Calculated properties

At the LDA level, Au substituting for Zn (site 2 of 2) in CdZn2S3 [P63mc] (1 in 16) (remark: doubtful) shows a net μ_spin per cell of 0.413 μ_B and a largest atomic spin magnetic moment of 0.099 μ_B.

At the r²SCAN level, a Ru-for-Ca substitution (RuCa) in pyrochlore calcium pyroniobate (1 in 8) shows a net μ_spin per cell of 4 μ_B and a largest atomic spin magnetic moment of 2.519 μ_B.

At the vdW-DF2 level, the neutral As vacancy (VAs) (site 5 of 5) in Ga₄Al₃P₂As₅ [Cm, no. 8] (42-atom cell) (remark: doubtful) shows a net μ_spin per cell of 0.263 μ_B and a largest atomic spin magnetic moment of 0.045 μ_B.

At the r²SCAN level, a neutral Rb interstitial (Rbᵢ) in rubidium hexafluorogermanate [P6₃mc, no. 186] (36-atom cell) (remark: doubtful) shows a net μ_spin per cell of 0.440 μ_B and a largest atomic spin magnetic moment of 0.159 μ_B.

According to PBEsol+U, a Bi-for-Sn substitution (BiSn) in Ag₂MnSnS₄ [I4̄, no. 82] (1 in 4) (remark: doubtful) has a net μ_spin per cell of 0.110 μ_B and a largest atomic spin magnetic moment of 4.478 μ_B.

According to r²SCAN, a neutral Se interstitial in NaCr5Se8 [C2/m] (28-atom cell) has a net μ_spin per cell of 30 μ_B and a largest atomic spin magnetic moment of 3.114 μ_B.

At the GGA-PBEsol level, a Co-for-Li substitution (CoLi) (site 1 of 2) in Li₂BeSiTe₄ [I4̄, no. 82] (1 in 8) shows a net μ_spin per cell of 2 μ_B and a largest atomic spin magnetic moment of 1.575 μ_B.

According to r²SCAN, an In-for-Pb substitution (InPb) in zero-dimensional perovskite tetracesium lead hexabromide (1 in 4) has a net μ_spin per cell of 1 μ_B and a largest atomic spin magnetic moment of 0.392 μ_B.

According to GGA-PBEsol, a Mo-for-Sb substitution (MoSb) in double perovskite Ba₂YSbO₆ (1 in 4) has a net μ_spin per cell of 1 μ_B and a largest atomic spin magnetic moment of 0.541 μ_B.

According to GGA-PBEsol, a Pb-for-Zn substitution (PbZn) in chalcopyrite-type zinc silicon diphosphide (1 in 8) (remark: doubtful) has a net μ_spin per cell of 0.204 μ_B and a largest atomic spin magnetic moment of 0.026 μ_B.

At the r²SCAN level, Cd substituting for Cu in KCuS [Pnma] (1 in 8) shows a net μ_spin per cell of 1 μ_B and a largest atomic spin magnetic moment of 0.158 μ_B.

At the RS-DDH level, the neutral In vacancy (VIn) in RbInP [C2/m, no. 12] (36-atom cell) shows a net μ_spin per cell of 1 μ_B and a largest atomic spin magnetic moment of 0.180 μ_B.